Computed values

r²SCAN gives a neutral Ir monovacancy in Ir2RhGa6 in P-3m1 (vs. pure elements, 36 atoms/cell) a formation enthalpy of 1.47 eV.
HSEsol gives a Sb dopant on a Si site (site 1 of 2) in MoSi7C8 in I-4m2 (1 out of 14) an electronic DOS in a window of about ±0.4 eV centered on the Fermi energy of 0.133 states/eV per atom, a spin polarization near the Fermi level of 10.27 %, a total magnetic moment per cell of 4.263 Bohr magnetons and a largest single-site spin moment (m_max) of 1.159 Bohr magnetons.
PET-OMAD-S (machine-learned potential) gives an Ir dopant on a Ti site in TiSi2 in P3_212 (1 out of 9) an energy of substitution of 0.53 eV.
HSE06 gives a (010)-oriented Mn2HfWO8 surface in Cmmm (film 10.5 angstroms in thickness) (remark: not the ground state) a calculated bandgap energy of 2.47 eV.
HISS gives Fe substituting for Al in NiZnAl4 in Fddd (1 in 16) an electronic DOS in a window of about ±0.4 eV centered on the Fermi energy of 0.261 states/eV per atom, a spin polarization near the Fermi level of -1.99 %, a total magnetic moment per cell of 3.196 Bohr magnetons and a largest single-site spin moment (m_max) of 3.452 Bohr magnetons.
GGA-PBEsol gives a slab model of the (110) surface of Zr3Fe2Rh (≈9-Å-thick layer, film plane {110} in the underlying cubic frame, outermost Fe exchanged for Ru) a WF of 4.24 eV.
GGA-PBEsol gives a neutral B-on-Al antisite in Nb4AlB in P4/mcc (24-atom simulation cell) an electronic DOS in a window of about ±0.4 eV centered on the Fermi energy of 0.583 states/eV per atom.
HSE06 gives a (11-20)-oriented LiLuSTe surface in P3m1 (film 12.2 angstroms in thickness) a surface formation energy of 0.56 J m-2.
HISS+SOC gives a (11-20)-oriented Cs2SiH6 surface in P-3m1 (film 8.6 angstroms in thickness) a calculated direct gap Eg,dir of 3.022 eV.
GGA-PBEsol gives a neutral Si monovacancy (next to 2 Ge and 2 Si) in GeSi3 in Pmmn (32-atom host supercell, Si-rich regime) a formation enthalpy of 3.09 eV.
PET-OMat-S (machine-learned potential) gives LaPtAuAl5 in Imm2 a modulus of rigidity (Hill average) of 44.84 GPa, a Hill-averaged Young's modulus of 115.9 GPa, a ν (Hill average) of 0.292, a vL (polycrystal) of 4.603 km s⁻¹, a S-wave velocity of the polycrystalline material of 2.496 km s⁻¹ and a Debye temperature derived from elastic moduli of 309.6 K.
r2SCAN+SOC gives a neutral Zr-on-Hf antisite in HfZr2MoC4 in R3m (32-atom cell, from the pure elements) (remark: doubtful: the cells may differ in a second way, such as a distortion that only some of them made, so their differences needn't come from the stated change) a formation enthalpy of 0.04 eV.